fluorinated (0001) surface of α-Al₂O₃ with a bridging F density of 15.3 nm⁻², O atom (bonded to F and 2 Al of the surface) of reacted atomic O (turned into FO (with F from the slab, on Al)), 0.73 nm⁻² coverage | r2SCAN ΔSCF on r2SCAN+rVV10 geometries (remark: its lab check passed, but had no case like this; other products may be lower) | O 1s CLS in the initial-state approximation, relative to the substrate peak 2.01 eV
α-cristobalite SiO2(101) with 2.4 OSiMe3 and 2.4 OH per nm², O atom (in O3; bonded to 2 O) of reacted O3 (turned into CH3O3 (with CH3 from the slab, on Si)), coverage 0.61 per nm² | r2SCAN ΔSCF on r2SCAN+rVV10 geometries (remark: its lab check passed, but had no case like this; one of several forms of this termination; other products may be lower) | O 1s CLS in the initial-state approximation, relative to the substrate peak 3.07 eV
bare (100)-oriented silicon surface with asymmetric dimers in a primitive (2×2) pattern, O atom (bonded to C, and to Si of the surface; O-C 1.20 Å, O-surface Si 1.95 Å) of intact adsorbed Mo(CO)6, 0.85 nm⁻² coverage | r2SCAN ΔSCF on r2SCAN+rVV10 geometries (remark: not checked against measurements; at best metastable, as a reacted form is lower) | initial-state part of the O 1s shift (relative to O bonded to C in gaseous hexacarbonylmolybdenum) 0.84 eV